zinc-blende GaP (F-43m), O on P's site next to a vacancy of Ga, charge -1, spin 1/2, about C1 symmetry, nucleus: O with 3 Ga at 1.99 Å, part of the defect, 4.23 Å from the atom with the most spin by hybrid DFT (HSE06) => oxygen-17 hyperfine interaction tensor eigenvalue closest to zero -0.13 MHz, ¹⁷O principal hyperfine coupling constant (middle by magnitude) 0.39 MHz, principal component of A(¹⁷O) with the largest absolute value 0.59 MHz, core-polarization contribution to the ¹⁷O isotropic hyperfine coupling constant 0.17 MHz
the reaction AlH(acac)* → AlH* + acac* on Al/Cu-terminated η2-CuAl(001) (axes b < c < a), acac: acetylacetonate by r2SCAN+rVV10//rev-vdW-DF2 (remark: this method puts whole depositions too far uphill) => ΔE of reaction with adsorbates at infinite separation 1.00 eV
a-GaZnO (Ga:Zn = 2:1), O atom (neighbours Ga at 1.86 Å (which has 4 O), Zn at 2.01 Å (4 O), Zn at 2.06 Å (4 O), Zn at 2.15 Å (4 O); 2.42 Å from the defect) at an O vacancy (charge +2; the missing O was bonded to 2 Ga and 1 Zn; nearest metals Zn at 1.9 Å, Ga at 2.5 Å, Ga at 2.8 Å, Ga at 2.8 Å and Ga at 3.2 Å) by LAK ΔSCF on r2SCAN geometries (remark: not checked against measurements; a learned potential made the glass; without the cell's charged background, about 0.2 eV higher per unit of positive charge) => XPS chemical shift ΔEb of the O 1s level relative to its mean in the defect-free film 0.48 eV
Si, rhodium in an interstitial position, charge +1, spin 1, about Td symmetry, nucleus: Si with 4 Si at 2.36 to 2.40 Å and 1 Rh at 2.75 Å, 2.75 Å from the atom with the most spin, mean of 6 alike by r2SCAN on HSE06 geometries => net spin within the atom's Voronoi cell 0.023 electrons
cubic Mo3Al (No. 223), indium-for-aluminum substitution by RPBE on r2SCAN geometries (remark: not checked against measurements) => In impurity formation energy, referenced to bulk In and bulk Al 1.82 eV
gas-phase TS for protolytic formation of TaF3I2 from TaF4I and HI with release of HF, on the singlet potential energy surface by ωB97X-D3(BJ) => modulus of the imaginary frequency ω‡ 812 cm^-1, overall charge on the first reactant's atoms by Hirshfeld (stockholder) partitioning -0.09 e
β-Si3N4(0001) surface with 6.0 NH2 and 6.0 NH groups per nm², C atom (in a molecule with no bond to the surface; bonded to 3 H and N; one of 8 alike) of intact adsorbed Zr(NMe2)4, adsorbed at an areal density of 0.67/nm² by HSE06 ΔSCF on r2SCAN+rVV10 geometries (remark: its lab check passed, but had no case like this) => C 1s core-level binding energy (CLBE, from the surface's pre-adsorption vacuum level, aligned to one measured peak) 289.92 eV
amorphous InGaZnO4 quenched at 3 K/ps, In atom (neighbours O at 2.12, 2.14, 2.15, 2.16, 2.25 and 2.29 Å; nearest metal Ga at 3.17 Å; 4.9 Å from the defect) at an O vacancy holding one H (charge 0; as H on metal; the missing O was bonded to 2 In and 1 Zn; nearest metals In at 1.9 Å, In at 2.1 Å, Zn at 2.1 Å, Ga at 3.3 Å and Zn at 3.4 Å) by HSE06 on r2SCAN geometries (remark: not checked against measurements; a learned potential made the glass; it may ionize in a larger cell; this method's Ga and In couplings were 30 to 70% too small in two measured radicals; the isotropic part lacks core polarization; this form is never the stable one in HSE06) => isotropic ¹¹⁵In HFCC 231 MHz, ¹¹⁵In hyperfine coupling tensor principal component (smallest in magnitude) 226 MHz, principal hyperfine parameter Aii of ¹¹⁵In (second largest in magnitude) 226 MHz, ¹¹⁵In hyperfine interaction along the principal axis of strongest coupling 242 MHz
Zn+Hf co-substituted Al0.75Sc0.25N in the zinc blende structure (cation site fractions: Zn 4.17%, Hf 4.17%), zero stress, one Al32Sc12Hf2Zn2N48 special quasirandom structure (SQS) by DFT-PBEsol (remark: not checked against measurements) => relative energy with respect to the wurtzite phase 100.3 meV per formula unit
cubic Ir (No. 225), atomic carbon adsorbed on the (111) surface, stepped (332) slab, no reconstruction, step type: B (close-packed, triangular microfacet), terrace width: 12.5 Å, coverage: 1 C per 8.1 Å of step, site: step, Ir coordination: 1 edge + 1 terrace + 2 foot by RPBE on rescaled PBEsol geometries (remark: not checked against measurements) => E − E(most stable terrace site) -0.07 eV
fluorinated (-111) surface of monoclinic ZrO2 with 18.0 F atoms per nm², ligand transfer F* + AlCl(CH3)2 → Cl* + AlF(CH3)2, which hands Cl to a top Zr atom (originally bonded to 5 F and 3 O; already with 2 Cl in place of as many F), surface area of 1.33 nm² per cell by r2SCAN+rVV10 (remark: the starting surface has a lower form; the surface is metastable, as it has a lower form) => zero-point energy contribution to the activation energy from the adsorbed state 0.00 eV, zero-point correction to the apparent activation barrier, measured from the separated reactants 0.05 eV, ΔZPE of adsorption before reaction 0.05 eV
borosilicate glass with four B to 15 Si (modelled as Si30B8O72), one NH3 molecule, at one cell's lowest site, centred 2.13 Å from the nearest atom of the undisturbed glass, closest contact N to B 1.64 Å by rev-vdW-DF2 on r2SCAN+rVV10 geometries (remark: not checked against measurements; the glass is a bond-switching model) => solution energy E_sol (gas-phase reference, negative = bound) -1.02 eV